{"formula": "MoRu4Co", "sg": "R3", "xc": "WC", "calculated band gap [eV]": 0.0}
{"formula": "SnSi6C2Ge5", "sg": "R3m", "xc": "DFT (PBEsol)", "bulk modulus [GPa]": 91}
{"formula": "NaAlS2", "sg": "R-3m", "xc": "DFT (r2SCAN)", "electron effective mass [m_e]": 0.42}
{"formula": "Ba2SeH2", "sg": "I4/mmm", "case": "-0.5% biaxial strain parallel to (100)", "xc": "hybrid DFT (HSE06)", "lowest optical phonon at the zone centre (negative if imaginary) [cm⁻¹]": 71.83}
{"formula": "LaRhNi", "sg": "Imma", "xc": "DFT (PBEsol)", "lowest optical phonon at the zone centre (negative if imaginary) [cm⁻¹]": 88.93, "electron-phonon coupling constant λ": 0.349, "electrons' mean free path at 300 K [nm]": 4.339}
{"formula": "Cd3Zn2SSe4", "sg": "R3m", "xc": "Stillinger-Weber (force field)", "shear modulus (Hill average) [GPa]": 31.88, "Young's modulus (Hill average) [GPa]": 81.33, "elastic constant C11 [GPa]": 113.7, "elastic constant C12 [GPa]": 41.09, "elastic constant C13 [GPa]": 33.88, "elastic constant C33 [GPa]": 100.5}
{"formula": "CsYSe2", "sg": "R-3m", "xc": "PET-OMAD-S (machine-learned potential)", "lowest optical phonon at the zone centre (negative if imaginary) [cm⁻¹]": 62.51, "mean lattice thermal conductivity at 300 K [W/(m K)]": 2.574, "lattice thermal conductivity across the c axis at 300 K [W/(m K)]": 2.872, "lattice thermal conductivity along the c axis at 300 K [W/(m K)]": 1.977, "mean lattice thermal conductivity at 300 K with a single isotope of each element [W/(m K)]": 2.587}
{"formula": "Ca2SiGeO6", "sg": "Fm-3m", "xc": "rigid-ion Morse (force field)", "volume [Å³/atom]": 10}
{"formula": "WRh4", "sg": "I4/mmm", "xc": "PBEsol+DMFT", "largest lasting moment of a d shell in the paramagnet [μB]": 0.158, "largest instantaneous moment of a d shell [μB]": 1.311, "mass enhancement of the quasiparticles": 1.194}
{"formula": "Mg2CdZnSe4", "sg": "P-4m2", "xc": "DFT (PBEsol)", "formation energy [eV/atom]": -0.9}
{"formula": "Ba2TlSbO6", "sg": "I4/m", "case": "at a pressure of 8 GPa", "xc": "DFT (PBEsol)", "volume [Å³/atom]": 14}
{"formula": "sphalerite-type CdSe", "case": "+2% biaxial strain parallel to (110)", "xc": "DFT (PBEsol)", "energy relative to the unstrained cell [meV/atom]": 5.019, "mean in-plane stress, positive in tension [GPa]": 1.560}